* TiSi in Pnma, orthorhombic, Fe_Si center, rich limits set by the pure elements or spontaneous vacancies, ignoring other compounds: optB86b-vdW on r2SCAN geometries (remark: not checked against measurements) solution energy of Fe under Ti-rich conditions, relative to bulk Fe -0.05 eV, solution energy of Fe under Si-rich conditions, relative to bulk Fe 1.50 eV
* NiSi in Pnma, orthorhombic, La_Si center, rich limits set by the pure elements or spontaneous vacancies, ignoring other compounds: RPBE on r2SCAN geometries (remark: not checked against measurements; may not be converged with the cell's size) solution energy of La under Ni-rich conditions, relative to bulk La 1.38 eV, solution energy of La under Si-rich conditions, relative to bulk La 2.31 eV
* RhAl in Pm3̄m, cubic, Cr_Al center: optB86b-vdW on r2SCAN geometries (remark: not checked against measurements) dissolution energy of Cr with elemental bulk Cr and Al as reference states 2.09 eV
* an extra Hf atom in amorphous Ni50Zr50, relaxed from the largest voids, mean over sites: PBEsol on r2SCAN geometries (remark: not checked against measurements; a learned potential made the glass) solution energy referenced to bulk Hf 0.27 eV
* ZrSi₂ in Cmcm, orthorhombic, Ge_Si center, the lowest of the inequivalent sites, rich limits set by the pure elements or spontaneous vacancies, ignoring other compounds: RPBE on r2SCAN geometries (remark: not checked against measurements) solution energy of Ge under Zr-rich conditions, relative to bulk Ge -0.71 eV, solution energy of Ge under Si-rich conditions, relative to bulk Ge 0.12 eV
* Os in P6₃/mmc, hexagonal, N–vacancy complex, N next to 3 Os, including the vacancy's formation, N taken from N2 gas: DFT-r2SCAN (remark: not checked against measurements) heat of solution without zero-point correction 4.41 eV, solution energy E_sol including zero-point energy 4.43 eV
* NbC in Fm3̄m, cubic, Liᵢ center: DFT-r2SCAN (remark: not checked against measurements) solution energy of Li relative to bulk Li 3.79 eV
* CoSi2 in Fm-3m, Ca on Si's site: RPBE on r2SCAN geometries (remark: not checked against measurements) dissolution energy of Ca with elemental bulk Ca and Si as reference states 2.84 eV
* Ag interstitial in a-Zr₂Al₂O₇, charge +1, Fermi level at mid-gap, mean over cells' lowest sites: DFT-r2SCAN (remark: not checked against measurements; a learned potential made the glass) solution energy referenced to bulk Ag 1.72 eV, insertion energy relative to an isolated Ag atom -1.15 eV
* HfB₂ in P6/mmm, hexagonal, Fᵢ center, most stable site, F next to 3 Hf and 8 B, F taken from HF with release of H2: RPBE on rescaled r2SCAN geometries (remark: not checked against measurements) heat of solution without zero-point correction 6.30 eV, energy of solution corrected for zero-point vibrations using r2SCAN frequencies 6.29 eV
* Ni₃Si in Pm3̄m, cubic, Mg_Ni center, rich limits set by the pure elements or spontaneous vacancies, ignoring other compounds: DFT-r2SCAN (remark: not checked against measurements) solution energy of Mg under Ni-rich conditions, relative to bulk Mg 0.88 eV, solution energy of Mg under Si-rich conditions, relative to bulk Mg 0.30 eV
* VN in P6̄m2, hexagonal, Agᵢ center: DFT-r2SCAN (remark: not checked against measurements; it pushes an atom of V off its site) solution energy of Ag relative to bulk Ag 15.36 eV
* Nb in Im3̄m, cubic, Bᵢ center, most stable site, B next to 6 Nb, B taken from α-rhombohedral B: PBEsol on rescaled r2SCAN geometries (remark: the same calculation in r2SCAN missed its lab check on heats of solution) heat of solution without zero-point correction 0.16 eV
* IrSi in Pnma, orthorhombic, Naᵢ center: PBEsol on r2SCAN geometries (remark: not checked against measurements; it pushes an atom of Ir off its site) solution energy of Na relative to bulk Na 3.44 eV
* Ti₃SiC₂ in P6₃/mmc, hexagonal, Zn_C center: PBEsol on r2SCAN geometries (remark: not checked against measurements) solution energy of Zn relative to bulk Zn and diamond 4.87 eV
* MoP in P6̄m2, hexagonal, Mn_Mo center: PBEsol on r2SCAN geometries (remark: not checked against measurements) dissolution energy of Mn with elemental bulk Mn and Mo as reference states 0.96 eV